Simulation summary

crystal, symmetry, case, theory, result
La3NdHf4O14, "R-3m, No. 166", -, r2SCAN, clamped-ion permittivity ε∞ computed with the r2SCAN functional 4.30
tugarinovite (MoO2), -, neutral V_Mo defect, r2SCAN, M_tot(with vacancy) − M_tot(pristine) 1.38 Bohr magnetons
Fe3PdAs8, P2/m, -, r2SCAN, V/N 16.1 Å^3/atom
RaPd6Ga4, P-6m2, -, r2SCAN, incompressibility 116 GPa
CdI2-type ZrSe2, -, -, "the single-layer tool (HSE06, on r2SCAN+D4's structure)", free-standing single-layer band gap calculated with the HSE06 hybrid functional 1.21 eV
V3Sb4, "C2/m, No. 12", -, r2SCAN, largest atomic magnetic moment 1.93 Bohr magnetons; Js 0.00 T; absolute value of the spin polarization at EF 0.00 %; magnetic energy difference ΔE = E_other − EFM (lowest-energy other order) -26 meV per magnetic atom
(1 1 2) In2AsP surface, "P-4m2, No. 115", -, the study of adsorption in HSE06+D4 (starting from r2SCAN's structures), "H* adsorption energy ΔE_ads (hybrid DFT, HSE06+D4) 0.24 eV"
SrAg6O4, "Pnna, No. 52", -, HSE06, theoretical energy band gap 1.97 eV
Ti4C3, C2/m, (311) surface, r2SCAN, surface formation energy 2.37 J/m2
Bi2MnTe4, "R-3m, No. 166", -, r2SCAN+rVV10, incompressibility 33 GPa
(0001) Nb2PdBe3 surface, "P63/mmc, No. 194", slab: large, RPBE, energy of sulfur adsorption with the revised Perdew–Burke–Ernzerhof (RPBE) functional -2.58 eV
Ca2SnO4, Pbam, interstitial Ca, r2SCAN, insertion voltage for a single Ca atom -0.59 V; volume change on inserting one Ca atom 23.1 Å³; total magnetic moment of the cell with one extra Ca atom relative to the pristine cell 0.00 Bohr magnetons
(0 2 1) Pb6Se5 surface, "C2/m, No. 12", -, r2SCAN+rVV10, work function φ 3.52 eV
AgGa2AsSe2, "I-4m2, No. 119", -, r2SCAN+rVV10, incompressibility 64 GPa
Y6In2N, "Fm-3m, No. 225", -, r2SCAN, shear modulus G 42 GPa
Bi2FeGaO6, "P1, No. 1", -, r2SCAN, V/N 13.3 Å^3/atom